We ran r2SCAN+rVV10 on triclinic ICl3 (#2) and found that its 5p-projected electron count per I site in the occupied bands is 4.0, its 3p-projected electron count per Cl site in the occupied bands is 5.3 and its mean energy of the filled chlorine 3p states measured from the valence band edge is -2.33 eV.

We ran r2SCAN on monoclinic Mo2TiC2 (#15) and found that its 3d-projected electron count per Ti site in the occupied bands is 2.8, its normalized first moment of the occupied Ti 3d projected density of states about E_F is -2.93 eV, its 4d-projected electron count per Mo site in the occupied bands is 5.0, its normalized first moment of the occupied Mo 4d projected density of states about E_F is -3.47 eV, its 2p-projected electron count per C site in the occupied bands is 3.2 and its normalized first moment of the occupied C 2p projected density of states about E_F is -4.79 eV.

We ran r2SCAN+rVV10 on rhombohedral V2PTe2 (#166) and found that its V/N is 21.3 Å³/atom.

When hexagonal Sn3RhNi2Sc3 (#189) is calculated with r2SCAN, the N_3d(E_F) of Sc in states/(eV·Sc atom) is 0.48, the N_3d(E_F) of Ni in states/(eV·Ni atom) is 0.27, the N_4d(E_F) of Rh in states/(eV·Rh atom) is 0.19, the N_5s(E_F) of Sn in states/(eV·Sn atom) is 0.008 and the N_5p(E_F) of Sn in states/(eV·Sn atom) is 0.18.